First-principles data

the gas-phase dissociative ionization e⁻ + Ru(EtCp)Me(CO)2 → Ru(EtCp)Me(CO)⁺ + CO + 2 e⁻; B2GP-PLYP-D3(BJ)//ωB97X-D3(BJ) (remark: not checked against measurements); 0 K thermochemical threshold energy 9.43 eV
the gas-phase dissociative ionization e⁻ + W(OH)2 → W(OH) + OH⁺ + 2 e⁻; PBE0-D3(BJ)//ωB97X-D3(BJ) (remark: not checked against measurements; a ground state's spin is unsure); 0 K thermochemical threshold energy 18.25 eV
gas-phase dissociative electron attachment e⁻ + AlH(vinyl) → Al(vinyl)⁻ + H; PBE0-D3(BJ)//ωB97X-D3(BJ) (remark: not checked against measurements); 0 K thermochemical threshold energy 1.72 eV
gas-phase dissociative ionization e⁻ + AlH3(NMe3) → AlH3⁺ + NMe3 + 2 e⁻; ωB97M-V//ωB97X-D3(BJ) (remark: not checked against measurements); 0 K thermochemical threshold energy 11.74 eV
gas-phase reaction e + NClBr → NBr + Cl⁺ + 2e; B2GP-PLYP-D3(BJ)//ωB97X-D3(BJ) (remark: not checked against measurements); 0 K thermochemical threshold energy 14.86 eV
the gas-phase dissociative electron attachment e⁻ + SnCl2(OMe2) → SnCl2⁻ + Me2O; B2GP-PLYP-D3(BJ)//ωB97X-D3(BJ) (remark: not checked against measurements); 0 K thermochemical threshold energy -0.78 eV
dissociative electron attachment to gas-phase Sn(OH)3 producing Sn(OH)2⁻ and OH; CCSD(T)//ωB97X-D3(BJ) (remark: not checked against measurements); 0 K thermochemical threshold energy 1.25 eV
gas-phase ion-pair formation e⁻ + SiHEt → SiH⁻ + C2H5⁺ + e⁻; ωB97M-V//ωB97X-D3(BJ) (remark: not checked against measurements); 0 K thermochemical threshold energy 9.87 eV
SH⁻ + Si(SH) fragmentation channel in DEA to gaseous Si(SH)2; ωB97M-V//ωB97X-D3(BJ) (remark: not checked against measurements); 0 K thermochemical threshold energy 1.34 eV
gas-phase dissociative electron attachment e⁻ + ZnEt(nPr) → Zn(nPr) + C2H5⁻; ωB97M-V//ωB97X-D3(BJ) (remark: not checked against measurements); 0 K thermochemical threshold energy 3.06 eV
gas-phase dissociative ionization e⁻ + GaH2(OiPr) → GaH2⁺ + OiPr + 2 e⁻; CCSD(T)//ωB97X-D3(BJ) (remark: not checked against measurements); 0 K thermochemical threshold energy 11.23 eV
gas-phase DEA reaction GaH(NH2) + e⁻ → Ga(NH2) + H⁻; CCSD(T)//ωB97X-D3(BJ) (remark: not checked against measurements); 0 K thermochemical threshold energy 0.55 eV